crystal	symmetry	case	method	remark	net magnetic moment μ [μ_B/atom]
In2MnZr2Se6	C2/m, no. 12	-	r2SCAN meta-GGA	-	0.5
NiCo2Ge2	P-6m2, no. 187	-	r2SCAN+rVV10	not the ground state	0.5
CrPdAs	Pnma, no. 62	-	r2SCAN+SOC	-	1.1
(100)-oriented MnFe2Ni3 surface	C2/m, no. 12	3.7 Å thick	DFT (PBEsol)	-	1.7
FePdNi2Pt	P1, no. 1	-	r2SCAN meta-GGA	-	1.1
Sr2Ni3	-	(100) slab, ~8 Å thick, outermost Sr replaced by Ba	DFT (PBEsol)	-	0.1
(100)-oriented Ni3Cu4 surface	C2/m, no. 12	5.4 Å thick	DFT (PBEsol)	-	0.1
MnCo4	I4/m	(110) surface, 11.6 Å film	HSE06 hybrid DFT	-	2.3